amorphous In-Ga-Zn oxide (In:Ga:Zn = 5:1:6), O atom (bonded to 3 In and 1 Ga at 1.88 to 2.34 Å), defect-free, quenched sample 7 / HSE06 on r²SCAN geometries (remark: such values missed their lab check; a learned potential made the glass) / ¹⁷O quadrupole coupling constant (C_Q): 3.72 MHz
monoclinic ZrO2 (space group P21/c), Cl on O's site next to Ta on Zr's site, charge 0, spin 1, on the O site with 3 Zr at a mean 2.09 Å, about C1 symmetry, nucleus: Zr with 6 O at 2.03 to 2.26 Å and 1 Cl at 2.61 Å, 3.63 Å from the atom with the most spin / r²SCAN on HSE06 geometries (remark: not checked against measurements; the sign means little, as η is near 1) / quadrupolar coupling constant of ⁹¹Zr: -35.9 MHz
amorphous InGaZnO_x (In/Ga/Zn molar ratio 1/2/1), O atom (neighbours Ga at 1.95 Å (which has 4 O), Zn at 2.07 Å (3 O), Zn at 2.09 Å (5 O), In at 2.11 Å (4 O); 2.42 Å from the defect) at an O vacancy (charge 0; the missing O was bonded to 1 In, 1 Ga and 1 Zn; nearest metals Ga at 1.6 Å, Zn at 1.8 Å, In at 2.5 Å, Zn at 3.2 Å and Ga at 3.3 Å), 1 eV broadening, energy scale calibrated to ZnO's measured peak / LAK with a full core hole on r²SCAN geometries (remark: such values missed their lab check; a learned potential made the glass) / oxygen K-edge XAS onset (0.25 Mb cross-section threshold): 531.10 eV / normalized first moment of the O K-edge XAS spectrum over 528–548 eV: 538.53 eV / 1st peak energy in O K-XANES (of 3 peaks): 531.5 eV / energy of the 2nd of 3 maxima in the oxygen K-edge X-ray absorption spectrum: 534.7 eV / energy of the 3rd of 3 peaks in the O K-edge XAS spectrum: 541.0 eV
the second transition state in the aqueous oxidation of the Si-H bond of Si(SiH3)(OH)2-H (a cluster model of silicon) by H2SO5, 3 further explicit waters, etchant at 1 mol/L, its parts already together, multistep oxidation; at this point: H-O forms, Si-H breaks, O-O breaks and 2 H transfers / B3LYP-D4/C-PCM / Si-H bond distance (bond to the leaving group): 1.570 Å / unsigned wavenumber of the imaginary mode: 584 1/cm
a free-standing (101) film of 6 cation layers cut from tetragonal (P42/nmc) Hf0.5Zr0.5O2, indexed on a 3.6 × 3.6 × 5.2 Å cell, Hf and Zr in alternate planes, with 2 H2O taken up on each face, doped with 2 N for O and 1 O vacancy per 45 Å² cell, dopants in the middle layers / LDA on r²SCAN+rVV10 geometries (remark: not checked against measurements) / solution energy with NH3 consumed and H2O released: 2.622 eV per N
amorphous InGaZnO_x (In/Ga/Zn molar ratio 2/3/1), O atom (of a hydroxyl; neighbours Ga at 1.89 Å (which has 4 O), Ga at 1.92 Å (5 O); H at 0.972 Å; 0.97 Å from the defect) at interstitial H (charge -1; as a hydroxyl; nearest metals Ga at 2.6 Å, Ga at 2.6 Å, Ga at 2.8 Å, Ga at 3.4 Å and Zn at 3.4 Å) / r²SCAN ΔSCF (remark: a learned potential made the glass; it may ionize in a larger cell; metals trap two of the electrons, and in HSE06 such forms are almost never as stable as charge +1; without the cell's charged background, about 0.2 eV higher per unit of positive charge) / ΔBE(O 1s) relative to the O mean in the defect-free film: 2.27 eV
aqueous cleavage of the Si-As bond of SiF3-AsH2 (a cluster model of arsenic-doped silicon) by HF, 3 further explicit waters, etchant at 1 mol/L, associative path / r²SCAN-D4/SMD//B3LYP-D4 (remark: this method missed its lab check; the change with temperature is unreliable) / per-bond log10 TST rate (rate in s⁻¹) for 1 M etchant at T = 80 °C: 5.4
gas-phase ion-pair formation e⁻ + NbF4(NHtBu) → NbF4⁻ + NHtBu⁺ (rearranged) + e⁻ / r²SCAN-D4//ωB97X-D3(BJ) (remark: not checked against measurements) / thermodynamic threshold (T = 0 K): 7.03 eV
B-doped InGaZnO4 (R3m, 6.25% of Zn sites, 7.7×10²⁰ cm⁻³), crystal with Ga and Zn in separate layers, periodic array of neutral dopants, at the undoped r2SCAN lattice, site symmetry m, no spin-orbit coupling / LAK on r²SCAN geometries (remark: the same calculation in HSE06 missed its lab check; another form is close in energy, and other methods may prefer it) / electron optical mass parallel to c for the rigid-band host at equal carrier concentration: 0.400 mₑ / optical mass tensor component normal to c for undoped host bands rigidly filled to the same electron density: 0.391 mₑ
amorphous GaZnO_x (Ga/Zn = 1/2), Zn atom (bonded to 3 O and 1 H; to 4 O without the defect; 1.90 Å from the defect) at an O vacancy holding one H (charge +1; as H on metal; the missing O was bonded to 1 Ga and 2 Zn; nearest metals Ga at 1.7 Å, Zn at 2.0 Å, Zn at 2.1 Å, Ga at 3.0 Å and Zn at 3.4 Å) / r2SCAN (remark: not checked against measurements; a learned potential made the glass; without the cell's charged background, about 0.2 eV higher per unit of positive charge; with the core hole its sign may differ) / initial-state Zn 1s binding energy relative to the average for zinc in the defect-free film: 0.69 eV / initial-state ΔBE(Zn 1s) vs. the same atom without the defect: 1.02 eV
sapphire (Al2O3), pair made of Zr at the Al position and F at the O position, charge +1, spin 1/2, about C1 symmetry, nucleus: Al with 6 O at 1.84 to 2.00 Å, 3.56 Å from the atom with the most spin / r²SCAN on HSE06 geometries (remark: the isotropic part lacks core polarization) / isotropic ²⁷Al HFCC: 20.0 MHz / ²⁷Al anisotropic hyperfine constant b (A∥ = a + 2b): 1.20 MHz
GaN (gallium nitride), pair made of Mn at the Ga position and B at the Ga position, charge +1, spin 3/2, about C1 symmetry, nucleus: Mn with 4 N at 1.87 to 1.94 Å, part of the defect and with the most spin / HSE06 (remark: not checked against measurements) / e²Qq/h (⁵⁵Mn): -76.1 MHz / EFG asymmetry parameter η: 0.60